First-principles data

Crystal; Symmetry; System; Functional; Remark; Result
rutile TiO2; P42/mnm; Cu on Ti's site, net spin 4 μB at charge +1 and 3 μB at charge 0; HSE06; "the same atoms are lower as another defect; depends on the cell's size; such values missed their lab check"; "ħΩ (charge +1, +1/0 configuration coordinate) 27 meV; Franck–Condon energy EFC in final charge state 0, from the ground-state geometry of initial charge state +1 1.18 eV; HR factor, q = 0, starting at the q = +1 geometry 33; ħΩ (charge 0, +1/0 configuration coordinate) 30 meV; emission FWHM at 0 K for electron capture in charge state +1 0.48 eV"
diamond cubic Si; -; complex of an Au substitutional and a Ga substitutional, most favourable atomic arrangement for each defect charge; DD-r²SCAN; -; "lowest of the three principal elastic dipole components, charge +1, Fermi level pinned to the VBM (positive = lattice dilation) 0.0 eV; intermediate principal value of the elastic dipole tensor (positive = expansive) for charge state +1, Fermi level at the VBM 1.9 eV; highest elastic dipole principal value for the defect with charge +1, Fermi level at the top of the valence band (expansion positive) 9.8 eV"
clean Ru(0001) surface; -; "band of the skeletal bend at CH bonded to two C and two Ru (mixed with the skeletal bend at CH bonded to two C and Ru; Ru-C stretch of CH bonded to two C and Ru; one mode per cell) at the reacting site after the step RuCp2 → Ru(C5H5)* + C5H5*, lateral cell size 1.0 nm²"; GGA-PBEsol; "not checked against measurements; the product may have lower forms"; IR intensity per cell from the dynamic dipole normal to the surface 0.1 km/mol
WF6_ads + SiH3_ads → WF5_ads + SiH3F_ads over W(110); -; -; harmonic transition-state theory on rev-vdW-DF2; "this method missed its lab check on barriers; DFT didn't follow the whole path"; log10 of the reverse rate constant in s⁻¹ at 300 °C, per site at unit coverages -6.2
N-incorporated SiO2 on Si(001); -; "Si atom (bonded to 4 O at 1.61 to 1.63 Å; bonded to the added O; 5.7 Å into the amorphous SiO2 from the other interface) at a Si dangling bond (backed by three O) with added OH (charge 0; 5.4 Å into the amorphous SiO2 from the interface) in a stack"; HSE06; one small model of the interface; IAO partial charge on Si in the ground state 1.83 e
gaseous Mo(CO)5(PMe3)⁻; -; doublet, in loosely held pieces, anion of: pentacarbonyl(trimethylphosphine)molybdenum; ωB97X-D3(BJ); -; "Hirshfeld charge on Mo 0.14 e; Mo Hirshfeld spin population 0.28"
amorphous indium gallium zinc oxide with an atomic ratio of In:Ga:Zn = 5:1:6; -; O atom (bonded to 2 In and 1 Zn at 1.94 to 2.19 Å), non-defective cell, melt-quench realization 5; LAK on r²SCAN geometries; "such values missed their lab check; a learned potential made the glass"; ¹⁷O C_Q 3.97 MHz
Ge; Fd-3m, no. 227; Ag substituting for Ge at an undissociated screw dislocation, Burgers vector 1/2⟨110⟩, line along ⟨110⟩, core structure: glide set, reconstructed with a double period, one defect per 16.1 Å of line; r²SCAN; this method missed its lab check in Si; "binding energy to the dislocation (positive = attractive) at a Fermi level 0.05 eV above the VBM 1.38 eV; binding energy to the dislocation (positive = attractive) at a Fermi level 0.15 eV above the VBM 1.39 eV"